DFT results

[PBE0-D3(BJ)] gas-phase reaction LaCl3 → LaCl2 + Cl: La-Cl distance to the leaving ligand in the reactant = 2.573 Å, total Wiberg-Mayer bond order to the leaving ligand = 1.01, relaxed force constant of the bond that breaks = 160 N/m, Bader charge on the leaving ligand in the reactant = -0.70 e, electronic dissociation energy to unrelaxed fragments = 517 kJ/mol